Task: estimate the rev-vdW-DF2 with spin-orbit coupling result for a 4-layer stack of WSi2N4 in AbBcBbA CaAbAaC AbBcBbA BcCaCcB stacking (stacking listed bottom to top, anions in uppercase) (remark: not checked against measurements).
Answer: projected weight of the lowest-energy conduction band state on layer 1 from the bottom 0.00 %, projected weight of the lowest-energy conduction band state on layer 2 from the bottom 0.00 %, projected weight of the lowest-energy conduction band state on layer 3 from the bottom 0.00 % and projected weight of the lowest-energy conduction band state on layer 4 from the bottom 100 %